Simulation summary

Compound & System & Theory & Remark & Isotropic hyperfine parameter a(⁶⁹Ga) [MHz] & ⁶⁹Ga anisotropic hyperfine parameter b (A∥ = a + 2b) [MHz] \\
\hline
wurtzite GaN & Hg$_{\mathrm{Ga}}$, charge +1, spin 1, about Cs symmetry, nucleus: Ga with 4 N at 1.93 to 1.94 Å, 1.94 Å from the atom with the most spin, mean of 2 alike & DD-PBE0 on HSE06 geometries & the isotropic part lacks core polarization & -42.1 & 0.79 \\